Relaxed structures from a DFT study of a Si dangling bond (backed by two O and one Si) near the interface of SiO2 on Si(110)

They can include metastable forms and reference structures, such as a clean host or a free molecule. Learned potentials proposed many of the starting structures, and made any amorphous part.

A reaction's end (H6O73Si152, charge -1, net moment 1 μB), relaxed in r2SCAN:
231
Lattice="10.8886 0 0 0 11.5491 0 -0.1241 0.8352 31.0585" pbc="T T T"
Si 1.51 4.075 0.541
Si 1.493 0.295 0.623
Si 7.914 2.132 0.635
Si 7.947 6.055 0.649
Si 2.852 6.023 0.694
Si 1.425 7.876 0.676
Si 2.713 9.845 0.715
Si 6.614 0.182 0.835
Si 2.896 2.178 0.775
Si 8.061 9.902 0.816
Si 6.658 4.106 0.854
Si 6.679 8.011 0.87
Si 9.488 2.172 2.439
Si 0.015 4.086 2.439
Si -0.001 0.27 2.497
Si 9.505 6.011 2.454
Si 10.867 7.93 2.549
Si 9.527 9.882 2.63
Si 4.056 6.014 2.708
Si 3.979 9.857 2.702
Si 5.333 0.221 2.767
Si 4.038 2.179 2.795
Si 5.386 4.091 2.788
Si 5.369 7.967 2.784
Si 1.28 0.255 4.51
Si 8.17 2.169 4.456
Si 1.274 4.1 4.477
Si 8.172 6.016 4.462
Si 1.284 7.937 4.525
Si 6.804 0.246 4.579
Si 2.622 2.179 4.624
Si 6.822 4.095 4.602
Si 2.639 6.017 4.565
Si 6.815 7.945 4.607
Si 2.621 9.87 4.587
Si 8.166 9.874 4.564
Si 9.49 2.178 6.421
Si 10.838 4.105 6.43
Si 9.485 6.031 6.427
Si 5.413 0.259 6.483
Si 10.844 0.254 6.461
Si 4.047 2.188 6.497
Si 5.421 4.105 6.494
Si 4.049 6.028 6.463
Si 10.842 7.947 6.462
Si 5.414 7.952 6.501
Si 4.047 9.884 6.473
Si 9.496 9.879 6.494
Si 1.338 0.267 8.378
Si 6.768 0.269 8.401
Si 2.691 2.193 8.411
Si 8.13 2.189 8.356
Si 1.33 4.119 8.355
Si 6.772 4.115 8.408
Si 2.697 6.037 8.388
Si 8.123 6.041 8.361
Si 1.342 7.965 8.365
Si 6.766 7.968 8.424
Si 2.7 9.889 8.407
Si 8.125 9.89 8.406
Si 5.413 0.279 10.323
Si 4.052 2.204 10.327
Si 9.508 2.201 10.272
Si -0.028 4.128 10.284
Si 5.414 4.123 10.328
Si 4.063 6.053 10.309
Si 9.504 6.057 10.271
Si -0.019 7.975 10.284
Si 4.061 9.904 10.335
Si 9.512 9.901 10.306
Si -0.021 11.824 10.308
Si 5.417 7.977 10.354
Si 2.688 2.212 12.243
Si 8.149 2.208 12.198
Si 1.336 4.148 12.212
Si 6.791 4.138 12.232
Si 2.706 6.064 12.226
Si 8.145 6.064 12.2
Si 1.347 7.993 12.198
Si 8.156 9.914 12.23
Si 1.335 11.833 12.242
Si 6.791 11.833 12.224
Si 6.789 8.001 12.273
Si 2.705 9.915 12.266
Si 4.085 2.208 14.135
Si 9.529 2.219 14.103
Si -0.016 4.148 14.142
Si 4.097 6.091 14.132
Si 9.507 6.082 14.111
Si -0.027 8.003 14.097
Si 5.428 4.138 14.155
Si 5.424 8.021 14.211
Si 4.051 9.936 14.22
Si 9.503 9.921 14.16
Si -0.014 11.841 14.179
Si 5.438 11.846 14.151
Si 8.229 2.23 16.044
Si 1.47 4.136 15.981
Si 2.714 6.103 16.018
Si 8.092 6.092 15.994
Si 1.289 8.001 16.025
Si 2.783 2.191 16.08
Si 6.8 4.131 16.065
Si 8.106 9.922 16.069
Si 1.329 11.876 16.129
Si 6.806 11.875 16.064
Si 6.713 8.019 16.194
Si 2.671 9.921 16.166
Si 9.517 5.973 17.817
Si 0.182 4.237 17.887
Si 10.726 7.984 17.885
Si 4.14 2.208 18.02
Si 9.653 2.361 17.953
Si 5.45 4.156 18.012
Si 4.005 6.028 17.975
Si 9.447 9.969 17.98
Si 5.467 11.81 18
Si -0.044 11.836 18.078
Si 5.284 7.965 18.155
Si 3.982 9.994 18.164
H 0.828 7.918 18.973
O 8.584 2.804 19.141
O 8.607 5.565 19.148
H 3.232 2.215 19.209
O 3.08 6.005 19.346
O 6.454 11.699 19.323
O 6.368 4.197 19.397
O 0.939 4.461 19.36
O 8.552 10.049 19.379
O 0.823 11.567 19.464
O 6.083 7.681 19.598
O 3.13 10.304 19.566
Si 7.954 4.188 19.708
Si 1.915 5.385 20.265
Si 7.446 10.835 20.252
Si 1.773 10.646 20.395
O 1.12 9.218 20.819
O 1.125 6.604 20.994
Si 6.105 8.193 21.121
O 6.656 9.714 21.118
O 8.27 4.15 21.272
O 8.108 11.877 21.299
O 2.551 4.466 21.427
O 4.624 8.229 21.803
O 1.966 11.461 21.776
Si 0.831 7.971 21.851
O 6.976 7.215 22.099
O 3.155 2.08 22.407
O 4.99 3.981 22.365
Si 3.397 3.676 22.519
Si 8.738 4.61 22.723
Si 7.733 0.831 22.788
O 6.642 2.014 22.798
O 9.189 6.176 22.787
Si 2.112 0.984 22.974
O 9.989 3.735 23.228
Si 8.101 7.278 23.284
O 0.747 1.725 23.436
Si 6.113 3.412 23.397
Si 4.469 8.346 23.413
O 8.427 8.869 23.448
O 9.077 1.277 23.539
O 7.397 4.373 23.624
O 7.052 11.174 23.589
O 3.228 9.299 23.773
Si 10.235 2.309 23.961
O 2.96 4.066 24.042
O 4.128 6.87 24.007
O 5.839 8.935 24.051
H 0.515 9.218 24.116
Si 7.252 9.719 24.212
O 2.681 11.778 24.293
O 0.807 9.951 24.679
O 5.356 3.264 24.834
O 7.821 6.846 24.838
Si 2.39 10.257 24.784
Si 3.905 3.794 25.342
Si 3.607 6.691 25.538
O 10.126 2.543 25.567
O 2.004 6.94 25.619
O 7.612 9.92 25.773
O 10.276 7.13 25.921
O 9.041 4.869 26.127
O 4.014 5.227 26.098
Si 8.796 6.468 26.084
O 3.25 2.676 26.29
O 2.874 10.036 26.316
H 6.683 12.245 26.299
O 4.36 7.843 26.371
Si 9.455 3.432 26.746
Si 0.803 7.028 26.7
Si 6.781 10.876 26.803
O 5.32 10.253 26.984
Si 4.071 9.267 27.087
O 8.128 2.774 27.412
O 8.111 7.029 27.431
O 1.364 1.29 27.569
Si 2.643 2.262 27.72
O 0.892 5.742 27.654
O 1.024 8.287 27.673
O 10.473 3.582 27.997
O 7.484 10.855 28.256
O 9.864 12.006 28.358
O 2.175 3.61 28.491
O 9.692 9.403 28.499
O 3.737 1.46 28.606
Si 0.799 4.455 28.602
O 3.845 8.875 28.641
O 7.369 4.929 28.699
Si 7.443 3.33 28.777
Si 7.397 6.528 28.788
Si 0.368 9.158 28.847
Si 0.544 12.103 28.751
O 5.918 2.816 28.852
O 5.883 7.11 28.863
O 1.12 10.595 28.911
Si 8.94 10.781 28.903
Si 4.743 7.964 29.645
Si 4.793 2.028 29.694
O 8.292 2.889 30.096
O 0.56 4.858 30.148
O 8.274 6.96 30.091
O 0.68 1.313 30.175
O 0.486 8.479 30.304
O 3.743 6.967 30.437
O 5.516 0.859 30.542
O 8.861 10.852 30.508
H 3.527 10.68 30.628
O 3.987 3.002 30.7
O 5.507 8.966 30.651
H 5.58 4.999 30.775

A reaction's end (H6O73Si152, charge -1, net moment 1 μB), relaxed in HSE06:
231
Lattice="10.8886 0 0 0 11.5491 0 -0.1241 0.8352 31.0585" pbc="T T T"
Si 1.538 4.116 0.557
Si 1.53 0.337 0.659
Si 7.949 2.188 0.673
Si 2.884 6.067 0.711
Si 7.981 6.11 0.664
Si 1.462 7.923 0.702
Si 2.927 2.227 0.807
Si 2.751 9.891 0.752
Si 8.076 9.956 0.835
Si 6.641 0.244 0.874
Si 6.697 4.162 0.887
Si 6.703 8.059 0.886
Si 0.033 0.325 2.523
Si 9.526 2.228 2.469
Si 0.048 4.144 2.455
Si 9.541 6.07 2.472
Si 0.013 7.987 2.572
Si 9.561 9.937 2.64
Si 4.092 6.067 2.726
Si 4.018 9.912 2.733
Si 5.366 0.28 2.801
Si 4.079 2.24 2.821
Si 5.426 4.151 2.817
Si 5.402 8.02 2.803
Si 1.316 0.309 4.53
Si 8.204 2.221 4.476
Si 1.307 4.155 4.492
Si 8.209 6.069 4.475
Si 6.84 0.297 4.606
Si 2.654 2.235 4.64
Si 6.86 4.148 4.628
Si 2.671 6.071 4.578
Si 1.317 7.992 4.55
Si 6.851 7.995 4.622
Si 2.654 9.923 4.609
Si 8.2 9.925 4.574
Si 9.518 2.218 6.437
Si -0.024 4.145 6.437
Si 9.515 6.072 6.442
Si -0.019 0.293 6.469
Si 5.436 0.291 6.497
Si 4.073 2.222 6.511
Si 5.445 4.139 6.506
Si 4.074 6.061 6.477
Si -0.019 7.988 6.484
Si 5.438 7.984 6.506
Si 4.072 9.915 6.494
Si 9.523 9.918 6.505
Si 1.355 0.28 8.389
Si 6.784 0.282 8.417
Si 2.708 2.206 8.414
Si 8.143 2.204 8.358
Si 1.348 4.132 8.363
Si 6.788 4.132 8.422
Si 2.712 6.052 8.391
Si 8.139 6.058 8.361
Si 1.357 7.979 8.398
Si 6.78 7.981 8.431
Si 2.714 9.902 8.414
Si 8.139 9.903 8.405
Si 4.058 2.194 10.333
Si 9.507 2.192 10.276
Si -0.032 4.12 10.273
Si 5.415 4.117 10.328
Si 4.063 6.045 10.317
Si 9.505 6.05 10.276
Si -0.019 7.966 10.312
Si 5.417 7.968 10.35
Si 4.06 9.893 10.347
Si 9.51 9.889 10.312
Si -0.027 11.812 10.298
Si 5.413 11.815 10.324
Si 2.67 2.178 12.224
Si 8.135 2.174 12.188
Si 1.323 4.115 12.199
Si 6.783 4.109 12.234
Si 2.689 6.033 12.221
Si 8.138 6.035 12.192
Si 8.149 9.874 12.227
Si 1.324 11.797 12.23
Si 6.784 11.794 12.229
Si 1.328 7.958 12.251
Si 6.779 7.965 12.273
Si 2.69 9.878 12.265
Si 4.059 2.153 14.112
Si 9.511 2.162 14.086
Si -0.041 4.095 14.114
Si 5.396 4.083 14.135
Si 4.07 6.039 14.124
Si 9.489 6.032 14.107
Si 5.405 11.79 14.135
Si -0.035 7.947 14.177
Si 5.401 7.964 14.2
Si 4.026 9.874 14.215
Si 9.486 9.862 14.162
Si -0.037 11.784 14.151
Si 1.448 4.072 15.94
Si 2.759 2.129 16.048
Si 8.194 2.165 16.011
Si 6.774 4.06 16.033
Si 2.701 6.032 16.017
Si 8.055 6.022 15.964
Si 8.058 9.872 16.037
Si 6.765 11.82 16.046
Si 1.286 7.936 16.14
Si 1.312 11.816 16.087
Si 6.686 7.956 16.182
Si 2.654 9.865 16.161
Si 0.161 4.165 17.835
Si 9.486 5.908 17.78
Si 9.622 2.303 17.904
Si 9.401 9.941 17.934
Si 4.109 2.15 17.986
Si 5.451 4.072 17.983
Si 4.023 5.944 17.95
Si 10.659 7.936 17.98
Si -0.061 11.796 18.013
Si 5.438 11.761 17.987
Si 5.264 7.908 18.148
Si 3.963 9.944 18.153
O 8.594 2.731 19.127
O 8.578 5.482 19.098
H 3.21 2.164 19.178
O 0.976 4.314 19.281
O 3.099 5.879 19.31
O 8.532 10.083 19.338
O 6.407 11.674 19.322
O 6.365 4.091 19.367
O 0.833 11.588 19.386
O 3.095 10.257 19.541
O 6.07 7.649 19.586
Si 7.948 4.109 19.682
Si 1.888 5.299 20.19
Si 7.424 10.827 20.236
Si 0.265 7.895 20.259
Si 1.732 10.639 20.339
O 1.039 6.551 20.756
O 1.016 9.25 20.753
H 9.835 7.896 20.92
Si 6.112 8.163 21.108
O 6.669 9.679 21.089
O 8.281 4.113 21.241
O 8.075 11.869 21.29
O 2.463 4.489 21.455
O 1.893 11.432 21.736
O 4.639 8.205 21.793
O 6.987 7.193 22.086
O 4.921 3.936 22.337
O 3.047 2.078 22.351
Si 3.326 3.662 22.508
Si 8.708 4.582 22.7
Si 7.687 0.808 22.78
O 6.599 1.991 22.782
O 9.179 6.136 22.792
Si 2.045 0.958 22.932
O 9.932 3.689 23.231
Si 8.104 7.252 23.275
O 0.673 1.659 23.431
Si 6.064 3.394 23.36
Si 4.465 8.327 23.396
O 8.431 8.846 23.433
O 9.013 1.244 23.569
O 7.339 4.37 23.56
O 7.006 11.135 23.553
O 3.247 9.303 23.755
Si 10.18 2.273 23.972
O 2.927 4.027 24.044
O 4.107 6.866 24.007
O 5.846 8.887 24.042
H 0.421 9.557 23.965
Si 7.245 9.691 24.189
O 2.654 11.759 24.233
O 5.334 3.257 24.807
O 7.839 6.838 24.837
O 0.84 9.87 24.766
Si 2.413 10.246 24.769
Si 3.892 3.786 25.331
Si 3.6 6.691 25.539
O 10.097 2.531 25.575
O 2.003 6.938 25.645
O 7.632 9.925 25.736
O 10.282 7.133 25.943
O 9.044 4.873 26.134
O 4.008 5.221 26.075
Si 8.805 6.471 26.091
O 3.267 2.676 26.303
O 2.918 10.052 26.295
H 6.695 12.246 26.263
O 4.359 7.834 26.377
Si 0.807 7.059 26.722
Si 9.467 3.444 26.758
Si 6.811 10.88 26.772
O 5.362 10.24 26.966
Si 4.102 9.271 27.075
O 8.12 7.04 27.435
O 8.153 2.802 27.459
O 1.4 1.316 27.615
Si 2.672 2.296 27.745
O 0.896 5.797 27.705
O 1.029 8.327 27.683
O 10.51 3.612 27.985
O 7.53 10.881 28.213
O 9.903 12.034 28.39
O 2.201 3.656 28.486
O 9.719 9.436 28.543
O 3.774 1.518 28.638
Si 0.821 4.487 28.615
O 3.887 8.906 28.636
O 7.401 4.966 28.737
Si 7.475 3.371 28.819
Si 7.422 6.562 28.807
Si 0.578 12.127 28.791
O 5.952 2.865 28.897
O 5.911 7.141 28.886
Si 0.396 9.19 28.873
O 1.15 10.621 28.941
Si 8.961 10.816 28.91
Si 4.82 2.087 29.73
Si 4.774 8.004 29.657
O 8.324 2.942 30.138
O 8.297 7.005 30.107
O 0.713 1.332 30.214
O 0.591 4.865 30.169
O 0.529 8.52 30.331
O 3.769 7.021 30.455
O 8.834 10.905 30.507
O 5.537 0.926 30.59
O 4.007 3.062 30.725
O 5.537 9.003 30.664
H 3.564 10.73 30.665
H 5.614 5.049 30.813

A reaction's end (H6O73Si152, charge -1, net moment 1 μB), relaxed in HSE06:
231
Lattice="10.8886 0 0 0 11.5491 0 -0.1241 0.8352 31.0585" pbc="T T T"
Si 1.513 4.069 0.559
Si 1.501 0.291 0.658
Si 7.915 2.138 0.666
Si 2.853 6.022 0.708
Si 7.945 6.057 0.667
Si 1.428 7.875 0.696
Si 2.9 2.177 0.804
Si 2.717 9.841 0.751
Si 8.049 9.906 0.832
Si 6.609 0.191 0.861
Si 6.659 4.109 0.881
Si 6.674 8.01 0.889
Si -0.003 0.269 2.519
Si 9.49 2.172 2.463
Si 0.014 4.087 2.453
Si 9.505 6.011 2.47
Si 10.864 7.929 2.563
Si 9.526 9.881 2.639
Si 4.056 6.013 2.722
Si 3.982 9.856 2.731
Si 5.332 0.222 2.791
Si 4.044 2.182 2.819
Si 5.387 4.094 2.812
Si 5.366 7.965 2.803
Si 1.28 0.255 4.525
Si 8.171 2.169 4.472
Si 1.273 4.101 4.488
Si 8.174 6.015 4.474
Si 1.283 7.937 4.535
Si 6.807 0.245 4.595
Si 2.618 2.18 4.638
Si 6.825 4.096 4.619
Si 2.637 6.017 4.575
Si 6.817 7.944 4.619
Si 2.618 9.87 4.607
Si 8.166 9.873 4.573
Si 9.491 2.178 6.431
Si 10.837 4.106 6.438
Si 9.486 6.031 6.434
Si 5.412 0.259 6.492
Si 10.842 0.254 6.47
Si 4.048 2.188 6.503
Si 5.42 4.105 6.503
Si 4.05 6.028 6.468
Si 10.841 7.947 6.468
Si 5.414 7.951 6.508
Si 4.049 9.883 6.484
Si 9.497 9.879 6.499
Si 1.34 0.267 8.38
Si 6.769 0.27 8.404
Si 2.691 2.194 8.413
Si 8.129 2.191 8.36
Si 1.332 4.12 8.355
Si 6.772 4.117 8.411
Si 2.697 6.038 8.389
Si 8.122 6.042 8.362
Si 1.344 7.966 8.366
Si 6.767 7.969 8.427
Si 2.7 9.89 8.411
Si 8.124 9.891 8.407
Si -0.021 0.278 10.304
Si 5.413 0.282 10.321
Si 4.054 2.207 10.323
Si 9.51 2.204 10.268
Si -0.028 4.132 10.28
Si 5.413 4.126 10.325
Si 4.064 6.056 10.305
Si 9.506 6.06 10.266
Si -0.019 7.978 10.279
Si 4.064 9.906 10.334
Si 9.514 9.904 10.301
Si 5.418 7.98 10.353
Si 2.686 2.216 12.232
Si 8.15 2.213 12.19
Si 6.793 4.143 12.222
Si 1.337 4.152 12.203
Si 2.706 6.068 12.218
Si 8.147 6.068 12.189
Si 1.35 7.997 12.188
Si 8.157 9.918 12.222
Si 1.338 11.836 12.232
Si 6.794 11.836 12.217
Si 6.793 8.005 12.267
Si 2.707 9.919 12.259
Si 4.086 2.212 14.116
Si 9.532 2.222 14.088
Si 5.426 4.142 14.136
Si -0.015 4.152 14.129
Si 4.099 6.097 14.119
Si 9.51 6.087 14.095
Si -0.024 8.007 14.082
Si 9.505 9.923 14.148
Si 5.438 11.85 14.137
Si 5.426 8.025 14.199
Si 4.053 9.938 14.207
Si -0.014 11.844 14.163
Si 8.229 2.232 16.023
Si 1.477 4.14 15.96
Si 6.804 4.133 16.036
Si 2.716 6.109 16.002
Si 8.088 6.095 15.969
Si 1.289 8.004 16.008
Si 8.101 9.925 16.049
Si 6.805 11.878 16.047
Si 2.787 2.194 16.058
Si 2.67 9.924 16.145
Si 1.335 11.88 16.105
Si 6.71 8.021 16.183
Si 9.516 5.975 17.786
Si 9.66 2.369 17.923
Si 0.187 4.245 17.863
Si 10.714 7.99 17.855
Si 4.147 2.209 17.991
Si 5.46 4.153 17.98
Si 4.011 6.021 17.957
Si 9.444 9.98 17.954
Si -0.04 11.844 18.045
Si 5.463 11.807 17.982
Si 5.277 7.965 18.146
Si 3.972 9.996 18.146
H 0.801 7.915 18.954
O 8.602 2.807 19.117
O 8.61 5.561 19.113
H 3.243 2.225 19.18
O 0.938 4.468 19.336
O 3.092 5.975 19.326
O 6.441 11.687 19.308
O 6.381 4.187 19.358
O 8.56 10.075 19.354
O 0.822 11.582 19.432
O 3.114 10.308 19.542
O 6.066 7.686 19.592
Si 7.964 4.187 19.677
Si 1.914 5.384 20.244
Si 7.446 10.838 20.234
Si 1.755 10.652 20.366
O 1.091 9.226 20.773
O 1.139 6.62 20.951
Si 6.113 8.192 21.115
O 6.676 9.704 21.096
O 8.277 4.156 21.24
O 8.092 11.883 21.287
O 2.528 4.475 21.424
Si 0.836 7.981 21.812
O 4.642 8.234 21.812
O 1.929 11.454 21.756
O 6.986 7.217 22.092
O 4.958 3.948 22.346
O 3.095 2.078 22.378
Si 3.365 3.664 22.507
Si 8.718 4.601 22.701
Si 7.713 0.818 22.778
O 6.624 1.999 22.794
O 9.181 6.162 22.781
Si 2.071 0.973 22.956
O 9.948 3.712 23.224
Si 8.103 7.269 23.284
O 0.706 1.701 23.434
Si 6.089 3.399 23.376
Si 4.482 8.346 23.419
O 8.435 8.857 23.447
O 9.045 1.258 23.549
O 7.363 4.375 23.578
O 7.033 11.151 23.562
O 3.26 9.319 23.772
Si 10.2 2.293 23.963
O 2.948 4.046 24.035
O 4.107 6.879 24.009
O 5.858 8.906 24.062
H 0.557 9.203 24.099
Si 7.26 9.71 24.205
O 2.661 11.779 24.271
O 0.835 9.916 24.687
O 5.345 3.258 24.818
O 7.835 6.837 24.839
Si 2.409 10.26 24.782
Si 3.897 3.786 25.331
Si 3.595 6.687 25.539
O 10.098 2.539 25.567
O 1.994 6.925 25.641
O 7.632 9.939 25.756
O 10.273 7.113 25.952
O 9.024 4.861 26.138
O 4.011 5.221 26.078
Si 8.791 6.459 26.097
O 3.253 2.677 26.294
O 2.91 10.051 26.309
H 6.663 12.243 26.289
O 4.348 7.832 26.377
Si 0.801 7.032 26.726
Si 9.452 3.432 26.756
Si 6.795 10.877 26.794
O 5.353 10.221 26.989
Si 4.088 9.261 27.088
O 8.099 7.019 27.441
O 8.14 2.777 27.451
O 1.383 1.293 27.603
Si 2.657 2.273 27.73
O 0.898 5.769 27.705
O 1.021 8.305 27.678
O 10.491 3.596 27.984
O 7.512 10.873 28.235
O 9.887 12.01 28.394
O 2.186 3.625 28.486
O 9.704 9.414 28.531
O 3.759 1.486 28.614
Si 0.808 4.459 28.616
O 3.863 8.876 28.643
O 7.378 4.932 28.728
Si 7.456 3.337 28.812
Si 7.396 6.528 28.806
Si 0.565 12.103 28.783
O 5.934 2.827 28.893
O 5.882 7.102 28.883
Si 0.379 9.165 28.866
O 1.135 10.596 28.935
Si 8.949 10.792 28.917
Si 4.799 2.043 29.719
Si 4.745 7.963 29.657
O 8.3 2.904 30.133
O 8.266 6.963 30.111
O 0.702 1.303 30.207
O 0.57 4.832 30.167
O 0.504 8.485 30.319
O 3.737 6.978 30.45
O 8.828 10.859 30.516
O 5.511 0.875 30.572
O 3.979 3.006 30.721
O 5.509 8.957 30.667
H 3.533 10.679 30.666
H 5.579 4.997 30.804
